Computed values

Task: estimate the r2SCAN ΔSCF on HSE06 geometries result for a Si atom (bonded to 1 O at 1.65 Å and 3 Si at 2.31 to 2.38 Å; 1.7 Å from the defect's centre; 1.2 Å into the Si from the interface) at an O vacancy with added H (charge -1; 1.1 Å into the Si from the interface) in a stack of SiO2/Si(001) stack (structure 2) (remark: atoms' shifts narrowly missed their lab check; one small model of the interface; the passivant doesn't stay bonded at the defect; the frozen core made Si's shifts 12% too large in test molecules).
Answer: Si 2p core-level shift relative to the mean binding energy inside defect-free Si 0.49 eV